Calculated properties

r2SCAN with independent particles and HSE06's gap gives TiNbSbO6 (P21/c, #14) an ion-clamped dielectric constant within the independent-particle approximation (IPA) of 5.49, an Abbe's number of 14.3, a polarization anisotropy of the absorption onset of 0.13 eV, a photovoltaic efficiency limit for an absorber thickness of 500 nm of 2.0 % and an optical absorption coefficient α at 589 nm of 0.00 per μm. r2SCAN+rVV10 with independent particles and HSE06's gap predicts that LuNbN2 (P63/mmc, #194) has an ion-clamped dielectric constant within the independent-particle approximation (IPA) of 16.23, a polarization anisotropy of the absorption onset of 1.04 eV, a photovoltaic efficiency limit for an absorber thickness of 500 nm of 20.6 % and an optical absorption coefficient α at 589 nm of 23.72 per μm. r2SCAN with independent particles and r2SCAN's gap predicts that Li2Cd3SiAs4 (I-42m, #121) has an ion-clamped dielectric constant within the independent-particle approximation (IPA) of 11.11 and a polarization anisotropy of the absorption onset of 0.05 eV. r2SCAN+rVV10 with independent particles and HSE06's gap gives KSbBr4 (P2/c, #13) an ion-clamped dielectric constant within the independent-particle approximation (IPA) of 4.39, an Abbe's number of 11.4, a polarization anisotropy of the absorption onset of 0.05 eV and an optical absorption coefficient α at 589 nm of 0.00 per μm. r2SCAN with independent particles and r2SCAN's gap gives SrGaGeH (P3m1) an ion-clamped dielectric constant within the independent-particle approximation (IPA) of 13.55 and a polarization anisotropy of the absorption onset of 0.54 eV. r2SCAN+rVV10 with independent particles and G0W0's gap predicts that AlOCl (Pca21, #29) has an ion-clamped dielectric constant within the independent-particle approximation (IPA) of 2.41. r2SCAN with independent particles and r2SCAN's gap predicts that Sr2MgH6 (P-3m1, #164) has an ion-clamped dielectric constant within the independent-particle approximation (IPA) of 4.23, an Abbe's number of 15.4 and a polarization anisotropy of the absorption onset of 0.24 eV. r2SCAN+rVV10 with independent particles and HSE06's gap gives Rb2LiScCl6 (Fm-3m) an ion-clamped dielectric constant within the independent-particle approximation (IPA) of 2.99, an Abbe's number of 36.9, a polarization anisotropy of the absorption onset of 0.00 eV and an optical absorption coefficient α at 589 nm of 0.00 per μm. r2SCAN+rVV10 with independent particles and HSE06's gap gives ordered GeI0.5Cl1.5 (P21/m, #11) an ion-clamped dielectric constant within the independent-particle approximation (IPA) of 5.15, an Abbe's number of 12.7, a polarization anisotropy of the absorption onset of 0.44 eV, a photovoltaic efficiency limit for an absorber thickness of 500 nm of 2.7 % and an optical absorption coefficient α at 589 nm of 0.00 per μm. r2SCAN+rVV10 with independent particles and r2SCAN+rVV10's gap gives RbGeI3 (R3c, #161) an ion-clamped dielectric constant within the independent-particle approximation (IPA) of 7.12 and a polarization anisotropy of the absorption onset of 0.14 eV. r2SCAN+rVV10 with independent particles and r2SCAN+rVV10's gap gives BiSBr (Pnma, #62) an ion-clamped dielectric constant within the independent-particle approximation (IPA) of 7.95 and a polarization anisotropy of the absorption onset of 0.28 eV. r2SCAN with independent particles and r2SCAN's gap predicts that Tl2Bi2MgTe5 (P3m1, #156) (gap: own, wavelength: 589, thickness: 500) has an ion-clamped dielectric constant within the independent-particle approximation (IPA) of 16.38.